Calculated properties

Task: estimate the transition-state theory on HSE06-D3(BJ)//r2SCAN+rVV10 result for the reaction O-WCl4* + N2H4 → O-WCl3(NHNH2)* + HCl (co-reactant's ligand exchange; following O-H* + WCl5 → O-WCl4* + HCl; the grafted W is bonded to one O and one OH of the surface) on α-cristobalite SiO2(101) with 4.9 single silanols per nm² (1.63 nm² cell) (remark: r2SCAN+rVV10 missed its lab check on barriers; the products lie above the transition state; the saddle may be that of another motion).
Answer: log₁₀ of the first-order rate constant for reaction from the adsorbed state, in s⁻¹, at 100 °C -4.0, log₁₀ of the first-order rate constant for reaction from the adsorbed state, in s⁻¹, at 200 °C -0.4, log₁₀ of the first-order rate constant for reaction from the adsorbed state, in s⁻¹, at 300 °C 1.9 and log₁₀ of the first-order rate constant for reaction from the adsorbed state, in s⁻¹, at 400 °C 3.6

Q: What does HISS give for the O-decorated V_N near the interface between Si₃N₄ and the polar GaN surfaces (1.4 Å into the GaN from interface 1, the Ga face, (0001), of GaN against Si3N4) (remark: one site in one model; not checked against measurements)?
A: The oxygen binding energy (positive when bound, relative to the free atom) for a charge-conserving reaction at q = +1 is 8.08 eV, the O BE w.r.t. isolated atom (Fermi level at GaN VB maximum, positive = bound) is 6.36 eV and the binding energy with respect to free atomic oxygen for a mid-gap Fermi level in GaN (positive means favourable) is 8.08 eV.

Q: What does HSE06 give for Sn on Cd's site in zinc-blende CdTe in F-43m (with the pure elements as reservoirs) (remark: not checked against measurements)?
A: The energy of defect formation with the Fermi level at the gap centre is 1.53 eV, the energetically most favorable charge state, Fermi level halfway between VBM and CBM is 1 e, the formation energy E_f of the defect with charge +2 for a Fermi level at the top of the valence band is 0.08 eV, the formation energy E_f of the defect with charge +1 for a Fermi level at the top of the valence band is 0.74 eV and the formation energy E_f of the defect with charge 0 for a Fermi level at the top of the valence band is 1.72 eV.

Task: estimate the r2SCAN on r2SCAN+rVV10 geometries result for an F atom (bonded to W, and to Hf of the surface; F-W 2.15 Å, F-surface Hf 2.13 Å) of intact adsorbed WF6 on bare (001) surface of monoclinic HfO₂ (coverage 0.95 per nm²) (remark: the surface is metastable, as it has a lower form; at best metastable, as a reacted form is lower; a bond of the surface opens).
Answer: F Bader charge (ground state) -0.72 e, atoms-in-molecules (AIM) charge on F with the core vacancy present and its charge counted -0.01 e and increase in the adsorbate's Bader electron population with the core hole (an overestimate of the charge transfer) 0.19

Q: What does harmonic transition-state theory on RPBE//rev-vdW-DF2 give for the MoOBr₂–O bond-breaking step MoO₂Br₂* → MoOBr₂* + O* on Si-terminated t-MoSi₂(112) with 6.5 CH₃ nm⁻² preadsorbed (1.24 nm² cell) (remark: the surface itself rearranges; the layer rearranges into a higher form than its reference, and a lower one may exist; it may split as it lands; the layer has a lower arrangement that the search missed; the saddle has no imaginary mode on a rigid slab; may include a further rebuilding of the surface; may be too fast, as any rise to the separated fragments isn't counted; the reactant is unbound in this method, so this means little)?
A: The log10(k_f/s⁻¹) at 200 °C is 8.5, the log10(k_f/s⁻¹) at 300 °C is 9.2 and the log10(k_f/s⁻¹) at 400 °C is 9.7.

Q: What does r2SCAN+rVV10 give for the etch step *Al + *NH + HF(g) + H2O(g) → *Al-F + *NH-H + H2O(g) (HF splitting its H-F bond over Al and NH, with H2O as the proton's relay) on (101̄0) face of AlN with one F adsorbed on each topmost Al site and one H on each topmost N site (0.93 nm² cell) (remark: the saddle covers only a later part of the step; charges from the smooth valence density)?
A: The QTAIM charge of the reacting Al atom in the transition state is 2.47 e, the QTAIM charge of the reacting N atom in the transition state is -1.96 e, the QTAIM charge of the reacting F atom in the transition state is -0.89 e and the QTAIM charge of the reacting O atom in the transition state is -1.26 e.

Task: estimate the r2SCAN + T-matrix and Boltzmann transport result for Al at the Zn position in GaInZnO₄ in R3m, rhombohedral (ordered model, charge +1, no free-carrier scattering, 1e20 defects/cm³, 300 K, relaxation-time approximation) (remark: this method missed its lab check on dopants that give free carriers; the defect's scattering is probably a little low; the real, disordered material conducts heat much less well).
Answer: mean free path below which phonons carry 50% of the heat 190 nm

Task: estimate the r2SCAN result for an O atom (bonded to 3 Ga; 3.88 Å from the defect) at an O vacancy with one H 2.1 Å away (charge -1; as H on metal; the missing O was bonded to 3 Ga; the metals nearest to the vacant site are Ga at 1.4 Å, Ga at 1.6 Å, Ga at 2.2 Å, Ga at 3.2 Å and Ga at 3.6 Å) in amorphous Ga₂O₃ (remark: such values missed their lab check; a learned potential made the glass; metals trap two of the electrons).
Answer: C_Q(¹⁷O) 6.21 MHz and η (EFG) 0.15

Q: What does RPBE on rescaled r2SCAN geometries give for a free-standing 1.06 nm diameter [001] nanowire of Al3Ti in I4/mmm (D022 structure, 48 atoms per repeat, as Al36Ti12, 300 K, current along the wire) (remark: not checked against measurements; partly reconstructed from the ideal cut; functionals differ widely on its moments)?
A: The ballistic conductance G with a rigid -0.2 eV shift of the Fermi level is 3.96 G₀, the ballistic conductance G with a rigid -0.1 eV shift of the Fermi level is 3.92 G₀, the ballistic conductance G with a rigid +0.1 eV shift of the Fermi level is 3.91 G₀ and the ballistic conductance G with a rigid +0.2 eV shift of the Fermi level is 3.88 G₀.

Task: estimate the r2SCAN+rVV10 result for the reaction Si-H* + Al2Me6 → Si-Al2Me5* + CH4 (ligand exchange on a hydrogen-ended surface) on Si(100)-(2×1), with one H on each dimer atom (1.18 nm² cell).
Answer: saddle-point distance R(H···C) of the bond formed in the reaction 1.36 Å, saddle-point distance R(Al···Si) of the bond formed in the reaction 3.04 Å, TS bond length of the scissile Si-H bond 1.99 Å, TS bond length of the scissile Al-C bond 2.15 Å and transition-state ν_imag (lower bound) 978 cm^-1

Task: estimate the r2SCAN result for an O atom (bonded to 2 Ga; 3.26 Å from the defect) at an O vacancy holding two H (charge +2; as one H on metal and a hydroxyl; the missing O was bonded to 3 Ga; nearest metals Ga at 1.8 Å, Ga at 2.3 Å, Ga at 2.7 Å, Ga at 3.0 Å and Ga at 3.0 Å) in amorphous In-Ga oxide (In:Ga = 1:2) (remark: such values missed their lab check; a learned potential made the glass).
Answer: C_Q(¹⁷O) -6.82 MHz and η (EFG) 0.46

Task: estimate the rev-vdW-DF2 result for the elementary step N₂H₄* ⟶ NH₂NH* + H* on an Ir(211) surface precovered with hexafluoroacetylacetonate at 1.6 nm⁻² (1.82 nm² cell, hfac: hexafluoroacetylacetonate).
Answer: d_TS(N-H), breaking bond 1.51 Å, magnitude of the TS imaginary frequency with the slab atoms held fixed 1048 cm^-1, Bader charge on the adsorbate in the transition state (net) 0.09 e and ZPE correction to the forward barrier -0.22 eV

Task: estimate the BEEF-vdW on rescaled rev-vdW-DF2 geometries result for S in place of one Ti atom 1.3 Å below the Si-terminated C49-TiSi2(021) surface (axes a < c < b, S relaxes off the site) (remark: the same calculation in rev-vdW-DF2 missed its lab check on pure metals; the real surface would probably be partly covered by its own adatoms; metastable, as the impurity lies lower away from the site; reference state: metastable, as a structure with a displaced host atom lies lower).
Answer: solute segregation energy (zero at the corresponding site 4.5 Å deep, negative where this site is more stable) -1.94 eV

Q: What does HSE06 give for interstitial-type O defect near the boundary of non-crystalline Al₂O₃ on non-crystalline SiO₂ (2.0 Å into the amorphous Al2O3 from interface 1, bonded to 1 Al + 1 O at charge +1, bonded to 3 Al at charge -2) (remark: one site in one model; a metastable level; includes a wider rearrangement of the stack; not converged with the cell's size; its depth differs with its charge; this method missed its lab check)?
A: The thermodynamic transition level ε(0/-1) relative to the valence band maximum of amorphous Al₂O₃ is 1.65 eV, the E_C − E_t (0/-1, a-Al₂O₃) is 3.79 eV, the thermodynamic transition level ε(0/-1) relative to the valence band maximum of amorphous SiO₂ is 2.16 eV, the E_C − E_t (0/-1, a-SiO₂) is 5.31 eV, the thermodynamic transition level ε(-1/-2) relative to the valence band maximum of amorphous Al₂O₃ is 1.48 eV and the E_C − E_t (-1/-2, a-Al₂O₃) is 3.96 eV.

Task: estimate the LAK on r2SCAN geometries result for an O atom (bonded to 2 Ga and 1 Zn; 2.84 Å from the defect) at an O vacancy (charge 0; the missing O was bonded to 2 Ga and 1 Zn; nearest metals Ga at 1.5 Å, Ga at 1.6 Å, Zn at 2.3 Å, Zn at 3.3 Å and Ga at 3.6 Å) in amorphous Ga-Zn oxide (Ga:Zn = 1:1) (remark: such values missed their lab check; a learned potential made the glass).
Answer: C_Q(¹⁷O) 3.74 MHz

Q: What does ωB97M-V//ωB97X-D3(BJ) give for the gas-phase dissociative electron attachment e⁻ + YEt2(NH2) → YEt(NH2)⁻ + C2H5 (remark: not checked against measurements)?
A: The thermodynamic energy threshold E_thr at 0 K is 1.98 eV.

Q: What does DD-PBE0 on HSE06 geometries give for the Hf–vacancy complex (Hf_Al–V_O) in corundum (Al₂O₃) (charge -2, spin 1/2, about C1 symmetry, nucleus: Al with 3 O at 1.92 to 2.08 Å, 2.63 Å from the atom with the most spin)?
A: The ²⁷Al C_Q is -13.0 MHz and the spin density integrated over the atom's Voronoi cell is 0.157 electrons.

Q: What does r2SCAN give for the Mn–Mn solute pair (both atoms on Mo lattice sites) in Mo in Im3̄m, cubic (108-site supercell, 3.11 Å apart, on lattice sites 3.15 Å apart, sharing 4 host neighbours, parallel moments) (remark: this method missed its lab check on indium's pairs in Cu and Ag; the functionals find different magnetic states; this functional magnetizes the host in some of these cells, perhaps spuriously)?
A: The binding energy (positive for attraction) is -0.032 eV.

Task: estimate the PBEsol result for the band of the N-H stretch of weakly hydrogen-bonded NH bonded to three Ga (one mode per cell) at the reacting site after the step N-H* + HfCl4 → N-HfCl3* + HCl on GaN(101̄0) with NH₂ and H coadsorbed one per site on all first-layer Ga and N atoms respectively (1.0 nm² cell) (remark: not checked against measurements; the product may have lower forms; rough, from few k-points).
Answer: infrared band strength per cell, summed over the two in-plane axes 88 km/mol

Q: What does r2SCAN+rVV10//rev-vdW-DF2 give for CHCC* dissociating to CH* + C2* on Al/Cu-terminated η2 CuAl(001) in the b < c < a axis convention (remark: not checked against measurements)?
A: The reaction energy for separately adsorbed reactants and products is 0.31 eV.

Task: estimate the DD-PBE0 on HSE06 geometries result for the Sc–Ti complex (Sc_Si–Ti_Si) in 4H-SiC (4H polytype, charge 0, spin 1/2, on the quasi-cubic site of Si and the quasi-cubic site of Si, about C1 symmetry, nucleus: Si with 4 C at 1.86 to 1.88 Å, 1.86 Å from the atom with the most spin, mean of 2 alike).
Answer: spin density integrated over the atom's Voronoi cell 0.004 electrons

Q: What does r2SCAN give for an O atom (bonded to 4 In and 1 Zn; 3.40 Å from the defect) at an O vacancy (charge 0; the missing O was bonded to 2 In, 1 Ga and 1 Zn; nearest metals Zn at 1.5 Å, Ga at 1.7 Å, In at 2.2 Å, In at 2.7 Å and In at 3.2 Å) in amorphous indium gallium zinc oxide with an atomic ratio of In:Ga:Zn = 3:2:1 (remark: such values missed their lab check; a learned potential made the glass)?
A: The C_Q(¹⁷O) is -1.58 MHz and the η (EFG) is 0.27.

Task: estimate the HSE06-D3(BJ)//r2SCAN+rVV10 result for the reaction O-H* + O-Zr(NEt2)3* → (O)2Zr(NEt2)2* + HNEt2 (later ligand exchange; following O-H* + Zr(NEt2)4 → O-Zr(NEt2)3* + HNEt2; the grafted Zr is bonded to two O of the surface) on hydroxylated m-ZrO₂(1̄11) (4.5 bridging OH nm⁻²) (1.33 nm² cell) (remark: r2SCAN+rVV10 missed its lab check on barriers; other bonds change too; the path ends above the lowest product, and the step's own rise may be far lower).
Answer: maximum rise in energy from any state to a later one on the full reaction and desorption profile 1.29 eV

Task: estimate the r2SCAN+rVV10//rev-vdW-DF2 result for Ru(CO)4 adsorbed on Ru/Si-terminated CsCl-type RuSi(110) precovered with 6.2 CH3 per nm² (0.97 nm² cell) (remark: the same calculation in rev-vdW-DF2 missed its lab check on clean surfaces; the surface itself rearranges; an adsorbed state may be short-lived).
Answer: E_ads (negative if bound) -3.13 eV